## MnFe4Al3 in P4/mmm, no. 123, ε_[001] = -2%, uniaxial
PBEsol results
volume per atom: 11 Å³ per atom

## Mo2Re2S7Se in P3m1
LDA results
computed band gap E_g: 0.0 eV

## Li3PS4 in I-42m
r2SCAN results
remark: doubtful
lattice parameter a: 5.549 Å

## CIN in Pmmn, no. 59
PBEsol+D3(BJ) results
hole effective mass m_h* harmonically averaged over directions: 1.186 m0

## Nb3Ta2W3 in Immm
PBEsol results
remark: without LO-TO splitting
top zone-centre optical mode: 240 cm⁻¹

## V3Cr2C2N3 in R3m, no. 160
rSCAN results
net magnetic moment μ: 0.7 μB/atom

## Mg5BeSSe5 in R3
GW (G₀W₀@r²SCAN) results
computed band gap E_g: 4.7 eV

## In4AlP4Sb in Imm2
SOGGA11-X results
computed lowest direct bandgap: 2.759 eV

## V5Ru3 in P4/mmm, +0.75% biaxial strain in the (001) plane
r2SCAN results
DOS near E_F (about ±0.2 eV): 1.057 states/eV per atom
strain energy per atom: 2.032 meV/atom
average in-plane stress (tensile positive): 3.356 GPa

## LiAlSe2 in I-42d
PBEsol results
hole effective mass m_h* harmonically averaged over directions: 0.536 m0

## Pt3Rh2CuAl6 in Cmmm, no. 65
r2SCAN results
mass density: 10.21 g cm⁻³
mean nearest-neighbour distance: 2.619 Å
lattice parameter a: 5.743 Å
b lattice parameter: 17.53 Å
c-axis length: 3.283 Å
Rh-site bond length averaged over the 14 nearest neighbours: 2.797 Å

## KFeF6 in R-3
HSE06 results
remark: doubtful: the result may have an error that comes from the set-up or the analysis
median optical transition energy: 7.393 eV